DFT results

Crystal; System; Functional; Remark; C_Q(¹⁷O) [MHz]
low-density non-crystalline InGaZnO4 (mass density 5.53 g/cm³); "O atom (bonded to 3 In and 1 Ga; 3.32 Å from the defect) at an O vacancy (charge +2; the missing O was bonded to 2 In and 1 Zn; nearest metals In at 2.2 Å, In at 2.4 Å, Zn at 2.6 Å, Zn at 3.7 Å and Zn at 3.7 Å)"; LAK on r²SCAN geometries; "such values missed their lab check; a learned potential made the glass"; -2.90